First-principles data

We ran r2SCAN+rVV10 on the band of the antisymmetric N-H stretch of weakly hydrogen-bonded NH2 bonded to Si (2 modes per cell) at the reacting site before the step N-H* + SiH3(NiPr2) → N-SiH3* + HNiPr2 on β-Si3N4(0001) with 6.0 NH2 and 6.0 NH per nm² (1.5 nm² cell) (remark: such values missed their lab check in r2SCAN+rVV10; rough for a hydrogen-bonded group) and found that its anharmonic wavenumber (Morse estimate) is 3442 cm-1.
When the band of the O-H stretch of hydrogen-bonded OH bonded to Si (one mode per cell) at the reacting site after the step O-H* + RuCp2 → O-Ru(C5H5)* + CpH on Q³ α-cristobalite SiO2(101) surface (4.9 SiOH nm⁻²) (lateral cell size 1.6 nm²) is calculated with r2SCAN+rVV10 (remark: such values missed their lab check in r2SCAN+rVV10; the product may have lower forms; rough for a hydrogen-bonded group), the anharmonic wavenumber (Morse estimate) is 3308 cm-1.